DFT results

We ran r2SCAN meta-GGA on Pd2SnS6 (C2/m) and found that its photon energy at which the absorption coefficient reaches 10 μm⁻¹ is 1.239 eV, its optical reflectance for 589 nm light is 50.15 %, its refractive index n (λ = 589 nm) is 4.196, its optical constant k at λ = 589 nm is 2.582, its refractive index n (λ = 193 nm) is 2.017 and its optical constant k at λ = 193 nm is 1.224.

When KUCuS3 (potassium uranium copper sulfide) (Cmcm) (under uniaxial strain of +0.5% in the [001] direction) is calculated with GGA-PBEsol, the distance from copper to the furthest atom in its first coordination sphere is 2.341 Å and the ⟨ε_⊥⟩ is -0.110 %.

We ran r2SCAN meta-GGA on GeSi3C3Sn (P3m1) (-2% uniaxial strain along [0001]) and found that its ⟨ε_⊥⟩ is 0.355 %.

When Ba2BiPbS6 (barium bismuth lead sulfide) (P4/mmm) is calculated with GGA-PBEsol, the D(E) averaged from about 0.2 eV below to about 0.2 eV above E_F is 0.456 states/eV per atom.

When Cr3FeS4 (chromium iron sulfide) (I-42m) is calculated with TM, the D(E) averaged from about 0.2 eV below to about 0.2 eV above E_F is 0.881 states/eV per atom, the spin polarisation in the vicinity of the Fermi level is 34.13 % and the maximum site-projected spin moment is 3.040 μ_B.

When K2CN2 (C2/m) is calculated with optB86b-vdW (remark: doubtful), the hole effective mass m_h* harmonically averaged over directions is 3.113 m_e.

We ran rVV10 on C3H12GaN (R3m) (at 4 GPa) (remark: doubtful) and found that its m_e* is 1.71 m_e.

When CaMgPd2Si2 (calcium magnesium palladium silicide) (P-3m1) is calculated with r2SCAN meta-GGA, the a is 4.235 Å, the lattice parameter c is 7.040 Å, the ρ is 5.063 g cm⁻³, the average nearest-neighbor distance ⟨d_NN⟩ is 2.626 Å, the shortest center-to-vertex distance in the Mg coordination polyhedron is 2.742 Å and the distance from magnesium to the furthest atom in its first coordination sphere is 2.848 Å.

When the Ta-W compound Ta2W5 (C2/m) is calculated with vdW-DF3-opt2, the D(E) averaged from about 0.2 eV below to about 0.2 eV above E_F is 0.414 states/eV per atom.

We ran GGA-PBEsol on La2Mn2CSi2 (C2/m) and found that its ρ is 6.197 g cm⁻³, its average nearest-neighbor distance ⟨d_NN⟩ is 2.203 Å, its a is 11.02 Å, its b lattice parameter is 4.032 Å, its lattice parameter c is 7.194 Å and its lattice angle β of the conventional cell is 130.2 deg.

We ran GGA-PBEsol on LaCrO4 (I41/a) (spins ferromagnetic) and found that its total magnetic moment per atom is 0.17 Bohr magnetons per atom.

When Ga5N3As2 (I4/mmm) is calculated with r2SCAN meta-GGA, the ρ is 6.382 g cm⁻³, the average nearest-neighbor distance ⟨d_NN⟩ is 2.123 Å, the a is 3.241 Å, the lattice parameter c is 26.78 Å and the average distance from the Ga site to its first coordination shell is 2.147 Å.